## monoclinic ZnSnO$_{3}$ (zinc metastannate) [C2/m], (001)-oriented surface, film 15.3 angstroms in thickness
DFT-PBE results
CBM depth below vacuum: 6.04 eV

## skippenite (Bi2Se2Te) [R-3m], sheet, 1 layer
r²SCAN+D3(BJ) results
CBM depth below vacuum: 4.67 eV

## ZnO (zinc(II) oxide), (10$\bar{1}$0)-cut slab, thickness ≈ 8 Å
PBEsol+D3 results
CBM depth below vacuum: 4.88 eV

## tetragonal Al$_{3}$PAs$_{2}$ [I$\bar{4}$m2], (100)-oriented surface, film 5.9 angstroms in thickness
DFT-PBEsol results
CBM depth below vacuum: 5.19 eV

## monoclinic CuGaSeTe [Cc], (010)-oriented surface, film 12.3 angstroms in thickness
DFT-PBE results
CBM depth below vacuum: 3.95 eV

## trigonal Mg$_{5}$ZnO$_{6}$ [P31m], (10$\bar{1}$0)-oriented surface, film 5.0 angstroms in thickness
DFT-PBE results
CBM depth below vacuum: 2.82 eV

## rhombohedral ordered InSe$_{0.5}$S$_{0.5}$ [R3m], free-standing 2D crystal, number of layers: 1
PBE+D3(BJ) results
remark: doubtful
CBM depth below vacuum: 4.56 eV

## gamma-alane, (010)-oriented surface, film 7.3 angstroms in thickness
DFT-PBEsol results
remark: doubtful: the cells may differ in a second way, such as a distortion that only some of them made, so their differences needn't come from the stated change
CBM depth below vacuum: 4.45 eV